Calculated properties

compound  system  theory  remark  result
uncovered Ru(0001) surface  reaction CoCp(CO)2 → Co(C5H5)(CO)* + CO* (dissociative adsorption), 1.01 nm² cell  rev-vdW-DF2//r2SCAN+rVV10  not checked against measurements  overall reaction energy, from the separated reactants to the product -3.65 eV; E(product, best site found) − E(separated reactants) -3.76 eV
TiN(100) (clean surface)  reaction SiMe3Cl → SiC3H9* + Cl* (SiMe3Cl = chlorotrimethylsilane), 1.16 nm² cell  RPBE//r2SCAN+rVV10  not checked against measurements  annealed-surface reaction energy, separated reactants to adsorbed products 0.35 eV